First-principles data

Q: What does r²SCAN on r²SCAN+rVV10 geometries give for the reaction Si-O + H2O → Si-OH + H-O of one molecule with one Si-O bond in amorphous Na2Si2O5 (at one 1.67 Å bond picked for a low product, with the attacked Si bonded to 4 O, and the leaving O to 2 Si and 1 Na at angles of 92° and 150° to the bond) (remark: barely checked against measurements; a learned potential made the glass; other bonds change too; probably about 0.2 eV too low, to judge by coupled cluster on molecules; the search is unsure in glasses with a metal; includes the molecule's move from another atom, where it may react more easily)?
A: The Ea (from the molecule's lowest state next to the bond) is 0.83 eV.

Q: What does optB88-vdW//r²SCAN+rVV10 give for the reaction BuSH → SBu* + H* (by S-H scission, opening one of the surface's Si-N bonds; BuSH = butanethiol) on amorphous Si2N2O with 1.7 NH2, 3.4 OH and 3.4 NH per nm² (1.18 nm² cell) (remark: r2SCAN+rVV10 missed its lab check on barriers; its edge-sharing tetrahedra may be unusually reactive; one patch of a glass that a learned potential made; the slab has a lower form)?
A: The surface reaction barrier starting from the adsorbed state is 1.41 eV and the TS energy relative to separated reactants is 0.56 eV.

Task: estimate the HSE06-D3(BJ)//r²SCAN+rVV10 result for the reaction H* + H* → H2(g) (recombinative desorption) at neighbouring atoms of two dimers in one row (Ge-H and Ge-H) on otherwise clean Ge(001)-2×1 in which the first atom's dimer partner is one As atom (2.56 nm² cell) (remark: r2SCAN+rVV10 missed its lab check on barriers).
Answer: forward reaction barrier, Ea,fwd 1.70 eV and activation energy of the reverse reaction starting from the adsorbed products 0.49 eV

Q: What does r²SCAN+rVV10 give for the reaction CH3* + H* → CH4(g) (recombinative desorption) at two neighbouring rebonded atoms at a step's foot (Si-CH3 and Si-H) on otherwise clean Si(001)-2×1 with rebonded SB steps (4.73 nm² cell) (remark: this method missed its lab check on barriers; a structure isn't fully relaxed; its electronic state is in doubt; the steps were kept buckled, though a level form with spins is lower in some methods)?
A: The forward reaction barrier, Ea,fwd is 2.86 eV.

Task: estimate the rev-vdW-DF2//r²SCAN+rVV10 result for the reaction O-H* + SiH4 → O-SiH3* + H2 on amorphous SiO2 surface with an OH density of 4.1 nm⁻² (1.45 nm² cell) (remark: r2SCAN+rVV10 missed its lab check on barriers; one patch of a glass that a learned potential made; the slab has a lower form).
Answer: surface reaction barrier starting from the adsorbed state 1.48 eV and TS energy relative to separated reactants 1.17 eV

Task: estimate the optB88-vdW//r²SCAN+rVV10 result for the reaction O-H* + Hf(MeCp)2Me2 → O-Hf(MeCp)2Me* + CH4 (Hf(MeCp)2Me2 = dimethylbis(methylcyclopentadienyl)hafnium) on amorphous Al2O3 with 7.2 OH per nm² (2.22 nm² cell) (remark: r2SCAN+rVV10 missed its lab check on barriers; includes a surface proton's move; one patch of a glass that a learned potential made; the slab has a lower form).
Answer: surface reaction barrier starting from the adsorbed state 0.28 eV

Q: What does HSE06-D3(BJ)//r²SCAN+rVV10 give for the reaction O-Hf(C5H5)(NMe2)2* + H2O → O-Hf(C5H5)(NMe2)(OH)* + HNMe2 (co-reactant's ligand exchange; following O-H* + HfCp(NMe2)3 → O-Hf(C5H5)(NMe2)2* + HNMe2; the grafted Hf is bonded to two O of the surface) on hydroxylated monoclinic HfO2(-111) with 2.3 terminal and 2.3 bridging OH/nm² (1.31 nm² cell) (remark: r2SCAN+rVV10 missed its lab check on barriers; a higher saddle may lie on the way; the barrier may be largely the molecule's release from another site)?
A: The barrier height referenced to the adsorbed state is 2.13 eV, the transition state energy with respect to the isolated reactants is 0.88 eV and the activation energy of the reverse reaction starting from the adsorbed products is 0.86 eV.

Q: What does RPBE//r²SCAN+rVV10 give for the reaction Al(CH3)3(g) → Al(CH3)2* + CH3* (dissociative adsorption) at the two atoms of one dimer (bare As and bare As) on clean GaAs(001)(2×4)-β2 (the dimer is a top one, 2.55 nm² cell) (remark: r2SCAN+rVV10 missed its lab check on barriers; a higher saddle may lie on the way)?
A: The barrier height referenced to the adsorbed state is 1.60 eV, the transition state energy with respect to the isolated reactants is 1.54 eV and the reverse barrier is 1.79 eV.